Formula & Space group & Functional & Remark & Energy of mixing from Sc2IrPd and Sc2IrNi in the P4/mmm structure [meV/atom] \\
\hline
Sc6Ir3Ni2Pd & Cmmm & optB88-vdW & doubtful: it includes the strain energy of another functional's geometry & 6.804 \\